[GGA-PBE] HfNbGe₂ in P4/mmm: volume = 19 Å³ per atom
[r²SCAN] Ag in Fm-3m, +1.5% biaxial strain in the (001) plane (remark: doubtful: the k-mesh, or the interpolation on it, may be too coarse): energy relative to the unstrained cell = -0.313 meV/atom, mean in-plane stress, positive in tension = 0.369 GPa